Q: What does DFT (r2SCAN) give for Ca2PtN2 (I4/mmm)?
A: The volume is 16.1 Å³/atom.

Task: estimate the DFT (r2SCAN) result for YB2C2 (P4/mbm).
Answer: volume 10.2 Å³/atom